Simulation summary

gaseous V(NtBu)Cl3, name: (tert-butylimido)trichlorovanadium by PBE0-D3(BJ)//ωB97X-D3(BJ) (remark: not checked against measurements) → vertical first electron affinity 2.22 eV